crystal & functional & remark & hole barrier height [eV] \\
\hline
LaPO$_{4}$ in contact with 4H-SiC & r²SCAN with hybrid band edges & a learned potential made the glass & 1.90 \\